Calculated properties

* O adatom on the Ir(111) surface with an initial PF<sub>3</sub> areal density of 2.9 nm⁻², 1.03 nm² cell: rev-vdW-DF2 nearest surface Ir distance from adsorbate O 2.03 angstrom